- amorphous SiO2 with 2.1 OSiMe3 and 2.1 OH per nm², C atom (in C3H6O2; bonded to 3 H and C) of reacted EtCOOH (turned into C4H9O2 (with CH3 from the slab, on Si)), coverage 0.69 per nm²: PBEsol ΔSCF on r2SCAN+rVV10 geometries (remark: its lab check passed, but had no case like this; one small patch, and a learned potential made the glass; the surface is metastable, as it has a lower form; other products may be lower) C 1s core-level binding energy (CLBE, from the surface's pre-adsorption vacuum level, aligned to one measured peak) 289.69 eV
- pristine C54 TiSi$_{2}$(001), C atom (bonded to O and Mo, and to Ti of the surface) of intact adsorbed Mo(CO)6, areal coverage of 0.64 per square nanometer: r2SCAN ΔSCF on r2SCAN+rVV10 geometries (remark: its lab check passed, but had no case like this; the thin slab distorts; the surface is metastable, as it has a lower form; at best metastable, as a reacted form is lower) C 1s binding energy (referenced to the Fermi level, calibrated to one measured line) 285.56 eV
- adsorbate-free Pd (111) facet, C atom (in C6H5CoO; bonded to H, 2 C and Co; one of 5 alike) of the adsorbed product of the step CoCp(CO)2 → Co(C5H5)(CO)* + CO*, areal coverage of 0.95 per square nanometer: RPBE ΔSCF on r2SCAN+rVV10 geometries (remark: its lab check passed, but had no case like this; may be in another magnetic state; the product may have lower forms) C 1s binding energy (referenced to the Fermi level, calibrated to one measured line) 284.05 eV
- beta-Si$_{3}$N$_{4}$ (0001) (clean surface), C atom (in C12H9Co2O6; bonded to O and Co, and to N of the surface; one of 2 alike) of reacted dicobalt hexacarbonyl tert-butylacetylene (split into C12H9Co2O6 (on N and Si) and H (on N)), areal coverage of 0.67 per square nanometer: r2SCAN ΔSCF on r2SCAN+rVV10 geometries (remark: its lab check passed, but had no case like this; the surface is metastable, as it has a lower form; other products may be lower; less sure, as electrons probably drifted into a level that the hole pulls down) C 1s core-level binding energy (CLBE, from the surface's pre-adsorption vacuum level, aligned to one measured peak) 292.26 eV
- AlN(0001) with 0.75 F per top-layer Al atom, C atom (bonded to 2 H, O and C) of intact adsorbed EtOH, areal coverage of 1.00 per square nanometer: PBEsol ΔSCF on r2SCAN+rVV10 geometries (remark: its lab check passed, but had no case like this; the slab has an unscreened polarization field; the slab's own field lowers the top's lines by roughly 0.55 eV against the substrate's; a bond of the surface opens) C 1s core-level binding energy (CLBE, from the surface's pre-adsorption vacuum level, aligned to one measured peak) 292.56 eV
- fluorinated (-111) surface of monoclinic HfO$_{2}$ with 18.3 F atoms per nm², C atom (bonded to H, 2 C and Hf; one of 5 alike) of intact adsorbed HfCp(NMe2)3, areal coverage of 0.76 per square nanometer: r2SCAN ΔSCF on r2SCAN+rVV10 geometries (remark: its lab check passed, but had no case like this; the surface is metastable, as it has a lower form; a bond of the surface opens) C 1s core-level binding energy (CLBE, from the surface's pre-adsorption vacuum level, aligned to one measured peak) 291.22 eV
- a-InGaZnO$_{4}$ (6.9 OH/nm²), C atom (bonded to 3 H and N; one of 2 alike) of intact adsorbed (3-dimethylaminopropyl)dimethylindium, areal coverage of 0.86 per square nanometer: PBEsol ΔSCF on r2SCAN+rVV10 geometries (remark: its lab check passed, but had no case like this; one small patch, and a learned potential made the glass; the surface is metastable, as it has a lower form; partly dissociated, with a bond stretched by over 18%; a bond of the surface opens) C 1s core-level binding energy (CLBE, from the surface's pre-adsorption vacuum level, aligned to one measured peak) 290.32 eV
- adsorbate-free Al (111) facet, C atom (in C2H6Al; bonded to 3 H and Al; one of 2 alike) of the adsorbed product of the step AlMe3 → AlMe2* + Me*, areal coverage of 0.91 per square nanometer: RPBE ΔSCF on r2SCAN+rVV10 geometries (remark: its lab check passed, but had no case like this; the product may have lower forms) C 1s binding energy (referenced to the Fermi level, calibrated to one measured line) 283.38 eV
- Cl/Ge(100)-(2×1) (1 ML, one Cl per dimer atom), C atom (in C8H24HfN4; bonded to 3 H and N; C-N 1.48 Å; one of 2 alike) of reacted Hf(NMe2)4 (turned into C8H24ClHfN4 (with Cl from the slab, on Ge)), areal coverage of 0.78 per square nanometer: r2SCAN ΔSCF on r2SCAN+rVV10 geometries (remark: its lab check passed, but had no case like this; other products may be lower) C 1s core-level binding energy (CLBE, from the surface's pre-adsorption vacuum level, aligned to one measured peak) 290.61 eV
- pristine α-Al$_{2}$O$_{3}$(0001), C atom (bonded to O and S, and to O of the surface) of intact adsorbed COS, areal coverage of 0.73 per square nanometer: PBEsol ΔSCF on r2SCAN+rVV10 geometries (remark: its lab check passed, but had no case like this; less sure, as electrons probably drifted into a level that the hole pulls down) C 1s core-level binding energy (CLBE, from the surface's pre-adsorption vacuum level, aligned to one measured peak) 294.33 eV
- (110) surface of molybdenum with a 2×1 superstructure of oxygen in threefold hollows at half-monolayer coverage, C atom (in C3H7O; bonded to H, O and 2 C) of reacted Ti(OiPr)4 (split into C9H21O3Ti (on Mo and O) and C3H7O (on Mo)), areal coverage of 0.55 per square nanometer: RPBE ΔSCF on r2SCAN+rVV10 geometries (remark: its lab check passed, but had no case like this; other products may be lower) C 1s binding energy (referenced to the Fermi level, calibrated to one measured line) 286.15 eV
- adsorbate-free Ru (0001) facet, C atom (bonded to 3 H and C; C-C 1.51 Å) of intact adsorbed (3-aminopropyl)triethoxysilane, areal coverage of 0.63 per square nanometer: r2SCAN ΔSCF on r2SCAN+rVV10 geometries (remark: its lab check passed, but had no case like this; a charge-transfer final state, so the main line may lie higher) C 1s binding energy (referenced to the Fermi level, calibrated to one measured line) 286.67 eV